Computed values

ZnSn2O5 (Cmcm) | DFT-r2SCAN | mean Li half-cell voltage on discharge to 1.5 V: 1.98 V | lithium storage capacity with a lower cutoff voltage of 1.5 V: 187 mAh/g | ΔV/V_0 after Li uptake to a lower cutoff of 1.5 V: 19 % | theoretical Sn redox share of the capacity, assuming full reduction: 100 %
BiAl(BO3)2 (C2) | DFT-r2SCAN | mean Li half-cell voltage on discharge to 1.5 V: 2.51 V | lithium storage capacity with a lower cutoff voltage of 1.5 V: 227 mAh/g | ΔV/V_0 after Li uptake to a lower cutoff of 1.5 V: -7 % | theoretical Bi redox share of the capacity, assuming full reduction: 100 %
Li4Sn3O8 (R-3m) | DFT-r2SCAN | mean Li half-cell voltage on discharge to 1.5 V: 1.98 V | lithium storage capacity with a lower cutoff voltage of 1.5 V: 70 mAh/g | ΔV/V_0 after Li uptake to a lower cutoff of 1.5 V: -2 % | theoretical Sn redox share of the capacity, assuming full reduction: 100 %
Mg2FeO4 (Cmmm) | r2SCAN+U | mean Li half-cell voltage on discharge to 1.5 V: 2.29 V | lithium storage capacity with a lower cutoff voltage of 1.5 V: 398 mAh/g | ΔV/V_0 after Li uptake to a lower cutoff of 1.5 V: 27 % | theoretical Fe redox share of the capacity, assuming full reduction: 100 %
MgSn2O5 (Cmcm) | DFT-r2SCAN | mean Li half-cell voltage on discharge to 1.5 V: 1.96 V | lithium storage capacity with a lower cutoff voltage of 1.5 V: 209 mAh/g | ΔV/V_0 after Li uptake to a lower cutoff of 1.5 V: 15 % | theoretical Sn redox share of the capacity, assuming full reduction: 100 %
BaCu2O2 (I41/amd) | DFT-r2SCAN | mean Li half-cell voltage on discharge to 1.5 V: 1.99 V | lithium storage capacity with a lower cutoff voltage of 1.5 V: 181 mAh/g | ΔV/V_0 after Li uptake to a lower cutoff of 1.5 V: 8 % | theoretical Cu redox share of the capacity, assuming full reduction: 100 %
Na3CrF6 (P21/c) | r2SCAN+U | mean Li half-cell voltage on discharge to 1.5 V: 2.01 V | lithium storage capacity with a lower cutoff voltage of 1.5 V: 342 mAh/g | ΔV/V_0 after Li uptake to a lower cutoff of 1.5 V: 10 %